L12 Pt$_{3}$Cd (on the lattice of Pt3In) was studied in PBEsol, where its density of states N(E) averaged over approximately E$_{F}$ ± 0.2 eV equals 0.916 states/eV per atom and its mean magnitude of the group velocity on the Fermi surface equals 4.321 10⁵ m/s. CaAgAl6 (space group P4/mmm) was studied in AM05, where its density of states N(E) averaged over approximately E$_{F}$ ± 0.2 eV equals 0.228 states/eV per atom. Within rev-vdW-DF2, ZnPt2Si2 (space group C2/m) is found to have a density of states N(E) averaged over approximately E$_{F}$ ± 0.2 eV of 0.290 states/eV per atom. Within HSE06, RuZn2Ge (space group P63/mmc) is found to have a density of states N(E) averaged over approximately E$_{F}$ ± 0.2 eV of 0.338 states/eV per atom. Ca2Ag3Au (space group R-3m) (on the lattice of Ca2Pd3Au) was studied in vdW-DF-C09, where its density of states N(E) averaged over approximately E$_{F}$ ± 0.2 eV equals 0.605 states/eV per atom. Cu3Au-type Pt$_{3}$In (+0.75% uniaxial strain along [111]) was studied in rev-vdW-DF2, where its density of states N(E) averaged over approximately E$_{F}$ ± 0.2 eV equals 0.787 states/eV per atom, its mean magnitude of the group velocity on the Fermi surface equals 3.857 10⁵ m/s, its strain-induced change in total energy equals 0.622 meV per atom and its uniaxial stress σ (positive in tension) equals 1.687 GPa. Within PBEsol, nickel zirconium germanide (Ni$_{2}$ZrGe$_{2}$) (space group I4/mmm) is found to have a density of states N(E) averaged over approximately E$_{F}$ ± 0.2 eV of 0.648 states/eV per atom, a VRH shear modulus G of 62.66 GPa, a Hill-averaged Young's modulus of 166.9 GPa, an elastic modulus C$_{11}$ of 225.8 GPa, an elastic modulus C$_{12}$ of 115.3 GPa and an elastic modulus C$_{13}$ of 140.3 GPa. scandium aluminum carbide (Sc$_{3}$AlC) (space group Cmmm) was studied in optB86b-vdW, where its density of states N(E) averaged over approximately E$_{F}$ ± 0.2 eV equals 0.612 states/eV per atom. CoN (space group F-43m) (at 9 GPa) was studied in vdW-DF, where its density of states N(E) averaged over approximately E$_{F}$ ± 0.2 eV equals 0.751 states/eV per atom and its mean magnitude of the group velocity on the Fermi surface equals 4.862 10⁵ m/s. intermetallic Sc$_{2}$PdAg (space group P4/mmm) was studied in vdW-DF-cx, where its density of states N(E) averaged over approximately E$_{F}$ ± 0.2 eV equals 0.850 states/eV per atom and its mean magnitude of the group velocity on the Fermi surface equals 4.498 10⁵ m/s. strontium magnesium gold germanide (SrMgAu$_{2}$Ge$_{2}$) (space group P$\bar{3}$m1) was studied in HSE06, where its density of states N(E) averaged over approximately E$_{F}$ ± 0.2 eV equals 0.317 states/eV per atom. Within SOGGA, intermetallic Ta$_{3}$Ni (space group Pm$\bar{3}$n) is found to have a density of states N(E) averaged over approximately E$_{F}$ ± 0.2 eV of 0.979 states/eV per atom. Within LDA, Sn2GeSi2 (space group R-3m) (-0.8% biaxial strain in the (0001) plane) is found to have a density of states N(E) averaged over approximately E$_{F}$ ± 0.2 eV of 0.149 states/eV per atom, a strain-induced change in total energy of 1.222 meV per atom and a direction-averaged in-plane stress σ$_{ip}$ (positive for tension) of -1.040 GPa. Y$_{2}$PTe (space group R$\bar{3}$m) was studied in HSE06, where its density of states N(E) averaged over approximately E$_{F}$ ± 0.2 eV equals 0.323 states/eV per atom and its mean magnitude of the group velocity on the Fermi surface equals 6.773 10⁵ m/s. Within HSE06, lanthanum tin germanide (LaSn$_{2}$Ge$_{2}$) (space group P$\bar{3}$m1) is found to have a density of states N(E) averaged over approximately E$_{F}$ ± 0.2 eV of 0.514 states/eV per atom. Within AM05, LaCuO3 (space group R-3c) (+2.4% uniaxial strain along [0001]) is found to have a density of states N(E) averaged over approximately E$_{F}$ ± 0.2 eV of 0.278 states/eV per atom. Within r2SCAN, intermetallic RuCo$_{2}$Ga (space group Fm$\bar{3}$m) (on the lattice of FeCo2Ga) is found to have a density of states N(E) averaged over approximately E$_{F}$ ± 0.2 eV of 0.348 states/eV per atom, a mean magnitude of the group velocity on the Fermi surface of 6.149 10⁵ m/s, a degree of spin polarisation around E$_{F}$ of 1.07 % and a largest atomic spin magnetic moment of 1.645 Bohr magnetons. ordered Sn$_{0.125}$Si$_{0.375}$Ge$_{0.5}$ (space group P3m1) was studied in MS-PBEl, where its density of states N(E) averaged over approximately E$_{F}$ ± 0.2 eV equals 0.078 states/eV per atom. Within HSE06, TiNbZn2 (space group P4/mmm) is found to have a density of states N(E) averaged over approximately E$_{F}$ ± 0.2 eV of 0.472 states/eV per atom and a mean magnitude of the group velocity on the Fermi surface of 5.473 10⁵ m/s. intermetallic CaZrIr$_{2}$Al (space group I$\bar{4}$m2) was studied in r²SCAN+D3(BJ), where its density of states N(E) averaged over approximately E$_{F}$ ± 0.2 eV equals 0.472 states/eV per atom, its direction-averaged ω$_{p}$ equals 3.472 eV, its ħω_p,ab equals 3.328 eV, its c-axis Drude plasma frequency equals 3.744 eV, its (ρλ)_avg over directions equals 18.84 10⁻¹⁶ Ω m² and its basal-plane resistivity scaling figure of merit (ρ$_{0λ}$) equals 21.44 10⁻¹⁶ Ω m². Within r²SCAN+D3(BJ), niobium telluride (Nb$_{3}$Te$_{2}$) (space group I4/mmm) (-2% biaxial strain in the (001) plane) is found to have a density of states N(E) averaged over approximately E$_{F}$ ± 0.2 eV of 0.423 states/eV per atom, a strain-induced change in total energy of 15.34 meV per atom and a direction-averaged in-plane stress σ$_{ip}$ (positive for tension) of -5.709 GPa. intermetallic HfMnCoRh (space group F$\bar{4}$3m) was studied in mBEEF, where its density of states N(E) averaged over approximately E$_{F}$ ± 0.2 eV equals 0.385 states/eV per atom, its mean magnitude of the group velocity on the Fermi surface equals 4.472 10⁵ m/s, its degree of spin polarisation around E$_{F}$ equals 52.84 % and its largest atomic spin magnetic moment equals 3.906 Bohr magnetons. Within HSE06, nickel telluride (NiTe$_{2}$) (space group Pnnm) is found to have a density of states N(E) averaged over approximately E$_{F}$ ± 0.2 eV of 0.412 states/eV per atom. Y3Cu3SiGe2 (space group P-62m) was studied in LDA, where its density of states N(E) averaged over approximately E$_{F}$ ± 0.2 eV equals 0.144 states/eV per atom.